| formula | space group | case | functional | result |
|---|---|---|---|---|
| Li2HfCl6 | R-3 | -3% uniaxial strain along [11-20] | r2SCAN+D3(BJ) | strain energy 3.161 meV/atom; σ_uniaxial (tensile > 0) -1.553 GPa |
| trigonal Ga₂AlBP₄ | P3m1 | -1.5% (101̄0) biaxial strain | PBEsol | strain energy 5.604 meV/atom; average in-plane normal stress (+ tensile, − compressive) -3.380 GPa |